{"formula": "In1 S1 Zr2", "sg": "R3m", "xc": "PBEsol", "E_form [eV per atom]": -1.03}